First-principles data

clean Cu(111) surface versus an a-InGaZnO$_{4}$ surface with 6.9 OH groups per nm², initial uptake of methoxo(methyl)bis(methylcyclopentadienyl)hafnium with no inhibitor, precursor partial pressure 10 Pa; transition-state theory on optB88-vdW//r2SCAN+rVV10 (no better than guessing on published processes) (remark: r2SCAN+rVV10 missed its lab check on sticking probabilities; first steps on ideal surfaces, not a film's selectivity; one patch of a glass that a learned potential made; the limits are for a further step that takes 1 s or no time; the slab has a lower form; this approach missed its lab check on selectivity; uptake on Cu(111) may be too high); log10 uptake-rate ratio, Cu(111) over InGaZnO$_{4}$, at 150 °C (lower bound) -10.3; log10 uptake-rate ratio, Cu(111) over InGaZnO$_{4}$, at 250 °C (lower bound) -9.7; log10 uptake-rate ratio, Cu(111) over InGaZnO$_{4}$, at 350 °C (lower bound) -9.3; upper limit of log10 of the uptake rate on Cu(111) over that on InGaZnO$_{4}$ at 150 °C -2.1; upper limit of log10 of the uptake rate on Cu(111) over that on InGaZnO$_{4}$ at 250 °C -3.1; upper limit of log10 of the uptake rate on Cu(111) over that on InGaZnO$_{4}$ at 350 °C -3.7